Computed values

## isolated slab with 4 metal-atom layers built from bulk ferroelectric Pca21 HfO2 in the (001) orientation, polar axis along c, 2 H2O adsorbed on each surface per 26 Å² cell
r²SCAN+rVV10 results
remark: not checked against measurements; it may have no barrier to the lower form; only metastable
polar displacement in the film's middle as a share of the bulk's (along the bulk's direction): 20 %
polar displacement of the cations relative to the anions in the film's middle (in-plane magnitude): 0.075 Å
polar displacement of the cations relative to the anions in the film's middle (toward the positive face): 0.059 Å

## isolated slab with 8 metal-atom layers built from bulk ferroelectric Pca21 ZrO2 in the (101) orientation, polar c axis, 2 O replaced with F (2 F per O) on each face of a 37 Å² surface cell
r²SCAN+rVV10 results
remark: not checked against measurements; it may have no barrier to the lower form; only metastable
polar displacement in the film's middle as a share of the bulk's (along the bulk's direction): 60 %
polar displacement of the cations relative to the anions in the film's middle (in-plane magnitude): 0.162 Å
polar displacement of the cations relative to the anions in the film's middle (toward the positive face): 0.085 Å

## a free-standing (101) film of 8 cation layers cut from polar orthorhombic (Pca21) Hf0.5Zr0.5O2, polar axis c, Hf and Zr in alternate planes, at +1.5% biaxial strain, bare
r²SCAN+rVV10 results
remark: not checked against measurements; it may have no barrier to the lower form; only metastable
polar displacement in the film's middle as a share of the bulk's (along the bulk's direction): 52 %
polar displacement of the cations relative to the anions in the film's middle (in-plane magnitude): 0.150 Å
polar displacement of the cations relative to the anions in the film's middle (toward the positive face): 0.052 Å